First-principles data

With vdW-DF-cx, we obtain for InSe [No. 216] a volume of 35.2 Å³ per atom.
Calculations on InAlAsSb [Pmm2] with PBE yield a volume of 29.5 Å³ per atom.
Calculations on Al6ZrBa [No. 123] with PBE yield a volume of 20.9 Å³ per atom.
Calculations on ZnYbS2 [No. 166] (under 2 GPa) with PET-OMat-S (machine-learned potential) (remark: doubtful: it relaxed to a cell whose proportions differ from the given one's by over 8%) yield a volume of 19.1 Å³ per atom.
Calculations on ordered Ge0.375Si0.625 [No. 25] (+1% biaxial strain parallel to (001)) with PET-OMat-S (machine-learned potential) yield a volume of 21.8 Å³ per atom.
With SevenNet-0 (machine-learned potential), we obtain for Si2GeSn [P3m1] (+2% biaxial strain in the (0001) plane) a volume of 25.1 Å³ per atom.
With PBEsol, we obtain for GeSc2Se4 [No. 119] a volume of 22.6 Å³ per atom.
Calculations on GaInRb2Se4 [No. 121] with LDA yield a volume of 27.4 Å³ per atom.
Calculations on TiSiO4 [No. 13] (under 8 GPa) with PBEsol yield a volume of 9.6 Å³ per atom.
Calculations on MnFeNi6 [P4/mmm] (+1.5% biaxial strain in the (100) plane) with PET-OMat-S (machine-learned potential) yield a volume of 11.3 Å³ per atom.
With PBEsol, we obtain for Ca3CTe [No. 221] a volume of 24.4 Å³ per atom.
Calculations on ordered GaP0.6As0.4 [No. 160] with PET-OMat-S+D3(BJ) (machine-learned potential) yield a volume of 21.2 Å³ per atom.